First-principles data

Calculations on Sn2Hg4Se5Te [P3m1] with DFT-r2SCAN yield a density of states within about 0.4 eV of the Fermi level of 0.166 states/eV per atom. When unstrained In0.5Ga0.5P (CuPt-ordered, R3m) is measured, the band gap is 1.85 eV (298 K, ordered alloy, smallest gap observed). Calculations on CuPt-type In₀.₅Ga₀.₅P (+1% biaxial strain in the (10-10) plane) with BEEF-vdW yield a theoretical band gap of 0.4 eV.